First-principles data

a short-circuited Rh(111)/Hf<sub>0.5</sub>Zr<sub>0.5</sub>O<sub>2</sub>(111)/Rh(111) capacitor with the film in the ferroelectric Pca2_1 phase (6 cation planes thick, ordered alloy, fcc Rh strained to fit the film, abrupt single-domain model, polarization counted from cubic fluorite, polarized from bottom to top, with one O vacancy just above cation plane 5 from the bottom (by its place in the cubic fluorite), on a site that is fourfold in the bulk, one per 45 Å², neutral cell) was studied in PBEsol on r²SCAN+rVV10 geometries (remark: not checked against measurements), where its vacancy creation energy referred to O<sub>2</sub> at 0 K, with no correction equals 5.36 eV.